Computed values

tetragonal ordered Cd0.5Zn0.5Te (P-4m2), -2.4% (110) biaxial strain by r2SCAN => hole effective mass (harmonic mean over directions) 0.215 m_0, energy relative to the unstrained structure 6.279 meV per atom, mean in-plane stress σ_∥ (positive = tensile) -1.355 GPa